Ba3Ga3N5 (space group P-1) by HSE06 => theoretical E_g^dir 2.43 eV, bandgap calculated with spin–orbit coupling (SOC) 2.33 eV
SrFe2I8 (space group C2/m) by HSE06 => theoretical E_g^dir 2.14 eV, bandgap calculated with spin–orbit coupling (SOC) 2.05 eV
Rb2Cu2Si8O19 (space group P21/m) by HSE06 => theoretical E_g^dir 4.71 eV
monoclinic Cs3Rb2KF6 (space group C2/m, no. 12) by HSE06 => theoretical E_g^dir 7.55 eV, bandgap calculated with spin–orbit coupling (SOC) 7.50 eV